Computed values

formula; space group; theory; result
V₂WO₈; No. 8; DFT (r2SCAN); "crystallographic density Dx 4.81 g/cm³; energy above the convex hull of competing phases 25 meV atom⁻¹; cohesive energy 6.03 eV atom⁻¹"
LiZr₅Te₁₀; No. 2; r²SCAN+rVV10; "crystallographic density Dx 6.09 g/cm³; energy above the convex hull of competing phases 0 meV atom⁻¹; cohesive energy 4.62 eV atom⁻¹; total DOS at the Fermi energy 0.34 per eV per atom"